Calculated properties

HSE06 run on rorisite (CaFCl), -2.4% (001) biaxial strain finished: lowest zone-center optical phonon frequency (negative if imaginary) = 130.4 1/cm
HSE06 run on Zr₂Pt₂GaBi (space group I4̄2d), -1% (110) biaxial strain finished: unit-cell parameter a = 6.332 Å, c-axis lattice parameter = 12.51 Å, density ρ = 11.28 g/cm³, mean nearest-neighbor separation = 2.665 Å, min. Zr–1NN distance = 2.633 Å, maximum first-shell bond length around zirconium = 3.225 Å
r²SCAN+D3(BJ) run on Cu₂AsCl (space group P3m1), at 4.5 gigapascals finished: mean density of states in a window of roughly ±0.2 eV centred on E_F = 0.347 states/eV per atom, average Fermi velocity = 5.315 10⁵ m/s
SCAN run on ordered W₀.₅Mo₀.₅O₃, 2D sheet, in-plane strain: -1%, biaxial (remark: doubtful) finished: E_vac − E_CBM = 7.65 eV
SevenNet-l3i5 (machine-learned potential) run on Hf₇Ni₆ (space group R3̄m) (remark: without LO-TO splitting) finished: highest-frequency Γ mode without LO–TO splitting = 250 1/cm
LDA run on Bi4SSeTe4 (space group Cm) finished: hole effective mass (harmonic mean over directions) = 0.291 m_e
HSE06 run on AgGaTe2 (space group P-4m2) finished: theoretical E_g = 0.52 eV [observed: AgGaTe2 (chalcopyrite, I-42d): band gap = 1.31 eV (300 K, direct)]
HSE06 run on BaSr₂Mg₃O₆ (space group C2) finished: unit-cell parameter a = 10.02 Å, lattice parameter b = 5.736 Å, c-axis lattice parameter = 6.602 Å, density ρ = 4.216 g/cm³, mean nearest-neighbor separation = 2.090 Å, lattice parameter β (conventional cell) = 90.86 deg
r²SCAN-L run on Mn₅Fe (space group Amm2) (remark: doubtful: the average over energy may be far from the value at the Fermi level itself, and can even change the other way) finished: mean density of states in a window of roughly ±0.2 eV centred on E_F = 1.254 states/eV per atom
PBEsol run on MoRu₆ (space group C2/m), -2.4% (001) biaxial strain finished: mean density of states in a window of roughly ±0.2 eV centred on E_F = 1.001 states/eV per atom, strain energy per atom = 30.22 meV/atom, direction-averaged in-plane stress σ_ip (positive for tension) = -15.09 GPa
SevenNet-l3i5 (machine-learned potential) run on Sr₂Hg₂As₃ (space group C2/m) finished: bulk modulus B_0 = 40 GPa
PBEsol run on Ba₂MgUO₆ (space group Fm3̄m), +2% (111) biaxial strain finished: lowest zone-center optical phonon frequency (negative if imaginary) = -82.06 1/cm, orientationally averaged electronic relative permittivity ε_r,∞ = 4.392, long-wavelength refractive index n_∞ averaged over polarisation directions = 2.096, birefringence (n_e − n_o) = -0.008
r2SCAN run on Fe₂Cr₃O₁₂ (space group P2₁/c) (remark: not the ground state) finished: density ρ = 3.149 g/cm³, mean nearest-neighbor separation = 1.675 Å, unit-cell parameter a = 8.791 Å, lattice parameter b = 9.002 Å, c-axis lattice parameter = 14.99 Å, lattice parameter β (conventional cell) = 125.2 deg
r2SCAN run on CrPt₉Ag₂ (space group P4/mmm), ferromagnetically ordered (remark: doubtful) finished: formation enthalpy = -0.11 eV atom⁻¹
PBEsol run on MnCoNi₂ (space group Pmmm), +0.75% (001) biaxial strain finished: atomic volume = 10.8 Å³/atom
optB88-vdW run on ordered Ga₀.₂₅In₀.₇₅As₀.₅Sb₀.₅ (space group Pm) (remark: doubtful: it includes the strain energy of another functional's geometry) finished: formation enthalpy = -0.13 eV atom⁻¹
MACE-MPA-0 (machine-learned potential) run on Ag5NO4Se (space group P4/nmm) finished: bulk modulus B_0 = 52 GPa
r2SCAN run on Ti₄SnSe₆Te₄ (space group P3m1), in the Hf₄SnSe₆Te₄ lattice finished: theoretical E_g = 0.00 eV
N12 run on FePt5 (space group Cmmm), spins alternating (001) planes (remark: doubtful: it includes the strain energy of another functional's geometry) finished: ΔE relative to the FM-initialized calculation = 35.16 meV per Fe atom
r2SCAN run on Hf3FeCo2 (space group P-3m1) finished: net spin moment = 0.35 μ_B/atom
PBEsol run on RbCrVCl₆ (space group P312) finished: maximum local spin moment = 3.120 μ_B
PET-OMat-S (machine-learned potential) run on Pt₃Ni₄Si (space group P4/mmm), at 9 gigapascals finished: atomic volume = 12.2 Å³/atom
rVV10 run on C₆H₇N₃OS (space group P2₁/c) finished: theoretical E_g = 2.23 eV
PBEsol run on InGa5Al2P2As6 (space group Fmm2), -4.5% biaxial strain in the (001) plane finished: hole effective mass (harmonic mean over directions) = 0.147 m_e, strain energy per atom = 35.84 meV/atom, direction-averaged in-plane stress σ_ip (positive for tension) = -5.861 GPa
PBEsol run on BiTeS (space group C2/m), -1% biaxial strain in the (001) plane finished: maximum first-shell bond length around sulfur = 2.938 Å, strain perpendicular to the (001) plane = 0.043 %
LDA run on 1T-manganese ditelluride finished: net spin moment = 0.74 μ_B/atom
HSE06 run on Y₅CoHg₄ (space group P4/mmm) finished: mean density of states in a window of roughly ±0.2 eV centred on E_F = 0.542 states/eV per atom, spin polarisation near the Fermi level = 3.13 %, maximum local spin moment = 1.802 μ_B
SevenNet-l3i5 (machine-learned potential) run on ScTi₂Fe₃ (space group P4/mmm) finished: polycrystalline shear modulus in the Voigt-Reuss-Hill approximation = 52.78 GPa, Young's modulus (Voigt–Reuss–Hill average) = 141.8 GPa, second-order elastic constant C11 = 278.6 GPa, second-order elastic constant C12 = 84.13 GPa, second-order elastic constant C13 = 91.66 GPa, second-order elastic constant C33 = 260.9 GPa
PET-OMat-S (machine-learned potential) run on PtSn4-type IrSn₄, uniaxial [001] strain of -1% finished: strain energy per atom = 0.546 meV/atom, uniaxial stress (tension positive) = -0.713 GPa
PBEsol run on NdPd₂Sn₂ (space group I4/mmm), under uniaxial strain of -3% in the [100] direction, other dimensions fixed finished: maximum local spin moment = 3.165 μ_B, strain energy per atom = 6.262 meV/atom, uniaxial stress (tension positive) = -3.165 GPa
r²SCAN+SOC run on Y₂Al₃Si₂ (space group C2/m), under biaxial strain of -3.6% in the (100) plane, other dimensions fixed finished: theoretical E_g = 0.00 eV
rev-vdW-DF2 run on ordered Zr₀.₅Ti₀.₅SeHBr (space group R3m), -1.5% (0001) biaxial strain finished: atomic volume = 17.5 Å³/atom